compound	space group	theory	shear modulus of elasticity [GPa]	Young's modulus of elasticity [GPa]
yttrium silicide YSi3	I4/mmm	GGA-PBEsol	58	145
zirconium titanium arsenide ZrTi3As2	I4mm	r²SCAN	71	182
MnTa4C2S4	P2/m	r2SCAN+rVV10	80	199
GeNaSb	P6_3mc	r²SCAN	20	48
platinum hafnium silicide Pt2HfSi	Pnma	r²SCAN	72	195
rock-salt SnAs	Fm-3m	r2SCAN+rVV10	44	111
barium zirconium oxide Ba3Zr2O6	I4/mmm	r²SCAN	61	152
Sr-Au-Cd compound SrAu5Cd	I-4m2	r²SCAN	21	59
Ba4LuAu7F32	P1	r²SCAN	10	25
lanthanum nickel germanide La4Ni3Ge	Pmm2	r²SCAN	16	45
Cu4ZrS4	I-42m	r2SCAN+rVV10	36	94
RuIn31Sb32	P-43m	r2SCAN+rVV10	22	56
vanadium oxide V3O7	I4/mmm	r²SCAN	69	182
Gd7Ni8O16Sb	P-1	r²SCAN	21	60
CeMnSi2	Cmcm	r²SCAN	65	155
Na-Ba-In compound NaBa3In	Cmcm	r2SCAN+rVV10	9	22
RuSi2	Cmce	r2SCAN+rVV10	125	311
GeTe3Zr	Pnma	r²SCAN	10	25
Bi2BrO4Pr	P4/mmm	r²SCAN	36	92
Cr-Re compound Cr4Re	I4/m	r²SCAN	127	306
La2GeS	I41/amd	r2SCAN+rVV10	41	104
La6ZnSi2	Immm	r²SCAN	22	54
MnNi3Ga	Cmmm	r²SCAN	82	212
calcium titanium oxide Ca2TiO4	Pbam	r²SCAN	80	202